crystal	space group	system	functional	result
SrCu2Ga(10-11) surface	R-3m	top layer Cu, then Sr	r2SCAN	work function φ 3.32 eV
PZT 50/50	R3m	lead-site tungsten (WPb), site 3a at 0 0 0.5	DD-RSH-CAM	ZPL position for hole capture by a center of charge +3 2.42 eV; reorganisation energy λ for hole capture by a centre of charge +3 1.10 eV; average vibrational quantum for hole capture by a center of charge +3 74 meV; lower bound on the Huang–Rhys factor S for hole capture in charge state +3 14.8; classical hole capture barrier from the configuration coordinate diagram (initial charge +3) 0.39 eV; peak emission energy Eem for hole capture at charge +3 (if radiative) 1.32 eV